Crystal  Symmetry  Case  Functional  Remark  Result
C3SiTi8  No. 166  -  DFT (r2SCAN)  -  lattice constant a 6.181 Å; lattice constant c 16.12 Å
CuSb3Ti2  No. 115  Ge at the Sb position (5-fold site), 1 in 12  DFT (r2SCAN)  -  substitution energy 0.55 eV
Cr6Ge6Zr  No. 191  neutral C interstitial, 39-atom cell, from the pure elements  r²SCAN+rVV10  -  defect formation energy 2.65 eV
Ir6CoGa5  Immm  -  DFT (PBEsol)  without LO-TO splitting  top optical phonon 244 cm-1